We ran rev-vdW-DF2 on the band of the O-H stretch of OH bonded to Si (one mode per cell) at the reacting site before the step O-SiMe3* + HfCl4 → O-HfCl3* + SiMe3Cl (earlier: SiMe3(NMe2) binds at O-H and loses NMe2 as HNMe2) on hydroxylated α-cristobalite SiO2(101) (single silanols, 4.9 OH/nm²) (supercell cross-section 1.6 nm²) (remark: not checked against measurements) and found that its per-cell infrared absorption intensity for light polarized normal to the surface is 30 km/mol.